We ran hybrid DFT (HSE06) on Sr₃PtBi₂ [Pnma] and found that its calculated minimum direct band gap is 0.22 eV, its calculated E_g (with SOC) is 0.13 eV and its calculated minimum direct band gap with spin-orbit coupling is 0.13 eV.

When YAuTe₂ [Imm2] is calculated with r2SCAN+rVV10, the atomic volume is 29 Å^3/atom.

We ran r2SCAN+rVV10 on MnCr₃Te₈ [R-3m] and found that its electric field gradient (EFG) V_zz at manganese nuclei is -0.64 ×10²¹ V/m², its (V_xx − V_yy)/V_zz at the Mn site is 0.01, its magnitude of C_Q(Mn) is 5.11 MHz, its highest Mn NQR frequency is 1.53 MHz, its electric field gradient (EFG) V_zz at chromium nuclei is -0.57 ×10²¹ V/m² and its (V_xx − V_yy)/V_zz at the Cr site is 0.07.

When Sc6Ni2Cu [Immm] is calculated with DFT (r2SCAN), the hyperbolic spectral bandwidth Δ(ħω) is 0.00 eV and the mean imaginary part of the interband dielectric function from 800 to 2500 nm is 41.

When SrNiGe₂ [Cmcm] is calculated with DFT (r2SCAN), the bare intraband plasma frequency ħω_p is 4.55 eV, the minimum unscreened plasma energy over polarizations is 3.32 eV, the lowest bulk plasmon energy is 14.05 eV, the plasmonic quality factor −ε_1/ε_2 at 633 nm is 0.15, the solar energy absorption of an opaque layer is 46 % and the daylight transmittance of a 10 nm film is 42 %.

We ran hybrid DFT (HSE06) on K₂SmPuTe₄ [P2/m] (remark: 4f levels left out) and found that its calculated minimum direct band gap is 1.88 eV.

We ran DFT (r2SCAN) on SrMgAg [Pnma] and found that its volume-normalised absorption cross-section of a small spherical particle in water over 400–700 nm is 33 μm²/μm³ and its volume-normalised absorption cross-section of a small spherical particle in water over 700–1350 nm is 4.2 μm²/μm³.

We ran DFT (r2SCAN) on ZrZn₂Ge [P4/mmm] (remark: metallic, and in good metals electrons carry most of the heat) and found that its electronic thermal conductivity κ_e at 300 K estimated using the Wiedemann-Franz law is 69 W m⁻¹ K⁻¹, its B/G is 1.75, its longitudinal sound velocity is 5.14 km/s, its S-wave velocity V_S is 2.93 km/s, its average speed of sound is 3.25 km/s, its Debye temperature (Θ_D) is 381 K and its κ_min is 0.95 W m⁻¹ K⁻¹.